Computed values

formula & symmetry & system & functional & remark & result \\
\hline
Ta3W2Fe & P4/mmm & neutral Fe-on-Ta antisite (8-fold site), 24-atom cell & PBEsol+DMFT & - & largest lasting moment of a d shell in the paramagnet 0.956 μB; largest instantaneous moment of a d shell 2.037 μB \\
NbSnS3Se & P3m1 & Bi atom occupying a Sn lattice site (next to 6 S), substitution level 1/6 & HSE06+D3(BJ) & doubtful: it includes the strain energy of another functional's geometry & substitution energy 1.98 eV \\